compound, space group, method, remark, result
AgAsIn2Se2, I-4m2, PET-OMat-S (machine-learned potential), -, Voigt–Reuss–Hill shear modulus 17.33 GPa; aggregate Young's modulus Y (VRH) 46.05 GPa; elastic constant C11 74.30 GPa; elastic constant C12 23.45 GPa; elastic constant C13 37.23 GPa; elastic constant C33 59.35 GPa
HfPd3, Pm-3m, PET-OMAD-S (machine-learned potential), -, Voigt–Reuss–Hill shear modulus 90.97 GPa; aggregate Young's modulus Y (VRH) 232.8 GPa; elastic constant C11 269.6 GPa; elastic constant C12 129.4 GPa; elastic constant C44 108.3 GPa; Poisson's ratio (Hill) 0.280
GaGeSbSe, P3m1, BLYP+D3, doubtful: it relaxed to a cell whose proportions differ from the given one's by over 8%, Voigt–Reuss–Hill shear modulus 18.64 GPa; aggregate Young's modulus Y (VRH) 47.02 GPa; elastic constant C11 82.27 GPa; elastic constant C12 21.47 GPa; elastic constant C13 20.00 GPa
selenium(IV) oxide (SeO2), Fm-3m, BEEF-vdW, -, Voigt–Reuss–Hill shear modulus 48.25 GPa; aggregate Young's modulus Y (VRH) 131.2 GPa; ΔE relative to P1 684.5 meV atom⁻¹; Poisson's ratio (Hill) 0.359; polycrystalline longitudinal elastic wave velocity vl 6.323 km s⁻¹
Gd2Zn2Cu, C2/m, PET-OMat-S (machine-learned potential), -, Voigt–Reuss–Hill shear modulus 15.67 GPa; aggregate Young's modulus Y (VRH) 43.17 GPa; Poisson's ratio (Hill) 0.378; polycrystalline longitudinal elastic wave velocity vl 3.188 km s⁻¹; aggregate shear-wave velocity VS 1.415 km s⁻¹; θD from elastic constants 170.7 K
BrHILu, P-3m1, PET-MAD-S 1.6+D3(BJ) (machine-learned potential), -, Voigt–Reuss–Hill shear modulus 21.64 GPa; aggregate Young's modulus Y (VRH) 53.12 GPa; elastic constant C11 108.1 GPa; elastic constant C12 25.08 GPa; elastic constant C13 5.86 GPa; elastic constant C33 41.15 GPa
F6HgNi, R-3, DFT (r2SCAN), -, Voigt–Reuss–Hill shear modulus 14.80 GPa; aggregate Young's modulus Y (VRH) 39.69 GPa; elastic constant C11 61.73 GPa; elastic constant C12 22.21 GPa; elastic constant C13 34.69 GPa
Zn5SeTe4, I-4m2, SevenNet-l3i5 (machine-learned potential), -, Voigt–Reuss–Hill shear modulus 20.07 GPa; aggregate Young's modulus Y (VRH) 52.83 GPa; elastic constant C11 80.47 GPa; elastic constant C12 23.46 GPa; elastic constant C13 40.22 GPa; elastic constant C33 61.59 GPa
B2HfZr, P4/mmm, PET-MAD-S 1.6 (machine-learned potential), -, Voigt–Reuss–Hill shear modulus 94.61 GPa; aggregate Young's modulus Y (VRH) 236.6 GPa; elastic constant C11 277.1 GPa; elastic constant C12 120.0 GPa; elastic constant C13 77.11 GPa; elastic constant C33 318.3 GPa
CoIrZr2, R-3m, PET-OMat-S (machine-learned potential), -, Voigt–Reuss–Hill shear modulus 32.99 GPa; aggregate Young's modulus Y (VRH) 92.82 GPa; Poisson's ratio (Hill) 0.407; polycrystalline longitudinal elastic wave velocity vl 4.490 km s⁻¹; aggregate shear-wave velocity VS 1.779 km s⁻¹; θD from elastic constants 232.2 K
Ba2HgMgO4, P2/m, PET-OMat-S (machine-learned potential), -, Voigt–Reuss–Hill shear modulus 10.39 GPa; aggregate Young's modulus Y (VRH) 28.90 GPa; Poisson's ratio (Hill) 0.391; polycrystalline longitudinal elastic wave velocity vl 3.468 km s⁻¹; aggregate shear-wave velocity VS 1.466 km s⁻¹; θD from elastic constants 170.6 K
As3Ga4Sb, P-4m2, PET-OMAD-S (machine-learned potential), -, Voigt–Reuss–Hill shear modulus 34.73 GPa; aggregate Young's modulus Y (VRH) 86.78 GPa; elastic constant C11 110.3 GPa; elastic constant C12 20.72 GPa; elastic constant C13 42.04 GPa; elastic constant C33 88.97 GPa
AuTi4, Fmmm, PET-OMat-S (machine-learned potential), -, Voigt–Reuss–Hill shear modulus 48.03 GPa; aggregate Young's modulus Y (VRH) 125.7 GPa; Poisson's ratio (Hill) 0.309; polycrystalline longitudinal elastic wave velocity vl 4.811 km s⁻¹; aggregate shear-wave velocity VS 2.531 km s⁻¹; θD from elastic constants 326.4 K
B2GaLaO6, R-3, SevenNet-0 (machine-learned potential), -, Voigt–Reuss–Hill shear modulus 52.69 GPa; aggregate Young's modulus Y (VRH) 140.1 GPa; elastic constant C11 266.2 GPa; elastic constant C12 115.4 GPa; elastic constant C13 92.00 GPa; elastic constant C33 155.6 GPa
Al2Ga2P3Sb, Cm, GFN1-xTB (tight binding), -, Voigt–Reuss–Hill shear modulus 34.14 GPa; aggregate Young's modulus Y (VRH) 87.87 GPa; Poisson's ratio (Hill) 0.287; HV (empirical estimate) 5.155 GPa; polycrystalline longitudinal elastic wave velocity vl 5.556 km s⁻¹; aggregate shear-wave velocity VS 3.037 km s⁻¹
BaInZn, P63/mmc, PET-OMAD-S (machine-learned potential), -, Voigt–Reuss–Hill shear modulus 17.18 GPa; aggregate Young's modulus Y (VRH) 43.63 GPa; ΔE relative to C2/m 36.84 meV atom⁻¹; Poisson's ratio (Hill) 0.270; polycrystalline longitudinal elastic wave velocity vl 3.019 km s⁻¹; aggregate shear-wave velocity VS 1.695 km s⁻¹